PBEsol predicts that a P atom occupying a N lattice site in wurtzite aluminium nitride (P63mc, no. 186) (charge +1, 1 unpaired electron) (remark: sensitive to a small gap between the defect's levels) has a stretching force constant between P and Al (the nearest Al) of 10.7 eV/Å², a stretching force constant between P and Al (the 2nd nearest Al) of 9.8 eV/Å², a stretching force constant between P and Al (the 3rd nearest Al) of 7.5 eV/Å² and a stretching force constant between P and Al (the 4th nearest Al) of 8.8 eV/Å².